DFT results

Rb6OBr4 (R-3c) | r2SCAN+rVV10 | vibrational free energy at 50 K: 15 meV/atom | vibrational free energy at 100 K: 6 meV/atom | vibrational free energy at 200 K: -28 meV/atom | vibrational free energy at 298 K: -74 meV/atom | vibrational free energy at 600 K: -259 meV/atom | vibrational free energy at 1000 K: -564 meV/atom
Ba3ZnRu2O9 (P-3m1) | DFT-r2SCAN | vibrational free energy at 50 K: 55 meV/atom | vibrational free energy at 100 K: 53 meV/atom | vibrational free energy at 200 K: 42 meV/atom | vibrational free energy at 298 K: 22 meV/atom | vibrational free energy at 600 K: -77 meV/atom | vibrational free energy at 1000 K: -265 meV/atom
BaLaMnNbO6 (P1) | r2SCAN+U | vibrational free energy at 50 K: 54 meV/atom | vibrational free energy at 100 K: 52 meV/atom | vibrational free energy at 200 K: 40 meV/atom | vibrational free energy at 298 K: 19 meV/atom | vibrational free energy at 600 K: -83 meV/atom | vibrational free energy at 1000 K: -275 meV/atom
Mn2CrSe3S (Cm) | DFT-r2SCAN | vibrational free energy at 50 K: 31 meV/atom | vibrational free energy at 100 K: 27 meV/atom | vibrational free energy at 200 K: 8 meV/atom | vibrational free energy at 298 K: -22 meV/atom | vibrational free energy at 600 K: -156 meV/atom | vibrational free energy at 1000 K: -393 meV/atom
La2Mo2O7 (I41/a) | r2SCAN+U | vibrational free energy at 50 K: 59 meV/atom | vibrational free energy at 100 K: 57 meV/atom | vibrational free energy at 200 K: 47 meV/atom | vibrational free energy at 298 K: 29 meV/atom | vibrational free energy at 600 K: -64 meV/atom | vibrational free energy at 1000 K: -243 meV/atom
HoMoB4 (Pbam) | DFT-r2SCAN | vibrational free energy at 50 K: 88 meV/atom | vibrational free energy at 100 K: 87 meV/atom | vibrational free energy at 200 K: 81 meV/atom | vibrational free energy at 298 K: 70 meV/atom | vibrational free energy at 600 K: 3 meV/atom | vibrational free energy at 1000 K: -138 meV/atom
CsVBr3 (P63/mmc) | r2SCAN+U+rVV10 | vibrational free energy at 50 K: 19 meV/atom | vibrational free energy at 100 K: 12 meV/atom | vibrational free energy at 200 K: -18 meV/atom | vibrational free energy at 298 K: -59 meV/atom | vibrational free energy at 600 K: -229 meV/atom | vibrational free energy at 1000 K: -514 meV/atom
U4CoGa12 (Im-3m) | DFT-r2SCAN | vibrational free energy at 50 K: 25 meV/atom | vibrational free energy at 100 K: 21 meV/atom | vibrational free energy at 200 K: -1 meV/atom | vibrational free energy at 298 K: -34 meV/atom | vibrational free energy at 600 K: -179 meV/atom | vibrational free energy at 1000 K: -431 meV/atom
chromium diselenide (P-3m1) | r2SCAN+rVV10 | vibrational free energy at 50 K: 28 meV/atom | vibrational free energy at 100 K: 24 meV/atom | vibrational free energy at 200 K: 3 meV/atom | vibrational free energy at 298 K: -29 meV/atom | vibrational free energy at 600 K: -170 meV/atom | vibrational free energy at 1000 K: -416 meV/atom
Co3In2S2 (R-3m) | DFT-r2SCAN | vibrational free energy at 50 K: 38 meV/atom | vibrational free energy at 100 K: 35 meV/atom | vibrational free energy at 200 K: 18 meV/atom | vibrational free energy at 298 K: -9 meV/atom | vibrational free energy at 600 K: -133 meV/atom | vibrational free energy at 1000 K: -356 meV/atom
Y(CN2)F (P21/m) | DFT-r2SCAN | vibrational free energy at 50 K: 95 meV/atom | vibrational free energy at 100 K: 94 meV/atom | vibrational free energy at 200 K: 86 meV/atom | vibrational free energy at 298 K: 71 meV/atom | vibrational free energy at 600 K: -8 meV/atom | vibrational free energy at 1000 K: -163 meV/atom
MgZn2-type KAu2 | DFT-r2SCAN | vibrational free energy at 50 K: 16 meV/atom | vibrational free energy at 100 K: 7 meV/atom | vibrational free energy at 200 K: -25 meV/atom | vibrational free energy at 298 K: -69 meV/atom | vibrational free energy at 600 K: -248 meV/atom | vibrational free energy at 1000 K: -545 meV/atom
skutterudite cobalt triantimonide | DFT-r2SCAN | vibrational free energy at 50 K: 29 meV/atom | vibrational free energy at 100 K: 26 meV/atom | vibrational free energy at 200 K: 6 meV/atom | vibrational free energy at 298 K: -24 meV/atom | vibrational free energy at 600 K: -161 meV/atom | vibrational free energy at 1000 K: -401 meV/atom
orthorhombic perovskite sodium magnesium hydride | DFT-r2SCAN | vibrational free energy at 50 K: 116 meV/atom | vibrational free energy at 100 K: 115 meV/atom | vibrational free energy at 200 K: 108 meV/atom | vibrational free energy at 298 K: 96 meV/atom | vibrational free energy at 600 K: 32 meV/atom | vibrational free energy at 1000 K: -99 meV/atom
Mg14CdZnO16 (Pmmm) | DFT-r2SCAN | vibrational free energy at 50 K: 69 meV/atom | vibrational free energy at 100 K: 69 meV/atom | vibrational free energy at 200 K: 64 meV/atom | vibrational free energy at 298 K: 51 meV/atom | vibrational free energy at 600 K: -22 meV/atom | vibrational free energy at 1000 K: -175 meV/atom
LiP5 (Pna21) | DFT-r2SCAN | vibrational free energy at 50 K: 52 meV/atom | vibrational free energy at 100 K: 50 meV/atom | vibrational free energy at 200 K: 39 meV/atom | vibrational free energy at 298 K: 18 meV/atom | vibrational free energy at 600 K: -82 meV/atom | vibrational free energy at 1000 K: -273 meV/atom